Computed values

SevenNet-l3i5 (machine-learned potential) run on Sn6AgAu2 (C2/m, No. 12) finished: ΔEf = -0.05 eV atom⁻¹
GGA-PBEsol run on PtPdLaGe2 (F222, No. 22), F222 order finished: ΔEf = -0.90 eV atom⁻¹
r²SCAN run on Sn2Sc6N (P-3m1, No. 164) finished: ΔEf = -0.93 eV atom⁻¹
HSE06+D3(BJ) run on HgS (P63/mmc, No. 194) finished: ΔEf = -0.07 eV atom⁻¹ [expt.: HgS (phase not stated): formation enthalpy = -13.9 kcal/mol (298 K)]
r²SCAN run on Os3Ge (P63/mmc, No. 194) finished: ΔEf = 0.55 eV atom⁻¹
r²SCAN run on SnIn2Fe6Sb (P-6m2, No. 187) finished: ΔEf = 0.23 eV atom⁻¹
DFT-LDA run on ScAl5B2N8 (P3m1) (remark: doubtful: it includes the strain energy of another functional's geometry) finished: ΔEf = -1.64 eV atom⁻¹
GGA-PBEsol run on SnHgK2Se4 (I-42m, No. 121) finished: ΔEf = -0.72 eV atom⁻¹
DFT-LDA run on MgGeO3 (P4mm, No. 99) (remark: doubtful: it includes the strain energy of another functional's geometry) finished: ΔEf = -2.18 eV atom⁻¹ [expt.: MgGeO3 (phase not stated): formation enthalpy = -1208.3 kJ/mol, or -2.5046 eV/atom (298 K)]
HSE06+D3(BJ) run on C26H12Cl4GaS14 (P21/m, No. 11) (remark: doubtful: it includes the strain energy of another functional's geometry) finished: ΔEf = -0.03 eV atom⁻¹
DFT-LDA run on NiAg8 (I4/mmm, No. 139) finished: ΔEf = 0.07 eV atom⁻¹
r²SCAN run on Ga2CoIr2FeZr2 (P-4m2, No. 115) (remark: doubtful) finished: ΔEf = -0.59 eV atom⁻¹
r²SCAN+SOC run on Hf5S4 (I4/m, No. 87) (remark: doubtful: it includes the strain energy of another functional's geometry) finished: ΔEf = -1.26 eV atom⁻¹
RPA@r²SCAN run on In2Ir2Ca (I4/mmm, No. 139), started as Fmmm (remark: doubtful: it includes the strain energy of another functional's geometry) finished: ΔEf = -0.29 eV atom⁻¹
MACE-MPA-0 (machine-learned potential) run on InB4NP4 (R3m, No. 160) finished: ΔEf = -0.11 eV atom⁻¹
GGA-PBEsol run on Zn4N2Se (Cmcm, No. 63) finished: ΔEf = 0.04 eV atom⁻¹
rev-vdW-DF2 run on MoHfS2Te2 (P-6m2, No. 187) finished: ΔEf = -0.68 eV atom⁻¹
HSE run on YMg5 (C2/m, No. 12) (remark: doubtful: it includes the strain energy of another functional's geometry) finished: ΔEf = -0.03 eV atom⁻¹
TM run on W4S6TeSe (P1) (remark: doubtful: it includes the strain energy of another functional's geometry) finished: ΔEf = -0.77 eV atom⁻¹
RPA@r²SCAN run on cubic HfPbO3 (Pm-3m, No. 221) finished: ΔEf = -2.73 eV atom⁻¹
r²SCAN run on ordered Cd0.5Zn0.5S (Pna21, No. 33) finished: ΔEf = -0.89 eV atom⁻¹
DFT-LDA run on Pt2CuPbO6 (Cmmm, No. 65) (remark: doubtful) finished: ΔEf = -0.98 eV atom⁻¹
GGA-PBEsol run on Zn2Mg4Se5Te (P3m1, No. 156) finished: ΔEf = -0.94 eV atom⁻¹
PET-OMAD-S (machine-learned potential) run on TiNb2AlC2 (P63/mmc) finished: ΔEf = -0.72 eV atom⁻¹